Calculated properties

Crystal	Functional	net spin moment [Bohr magnetons per atom]
delta-TiCu	DFT-PBE	0.00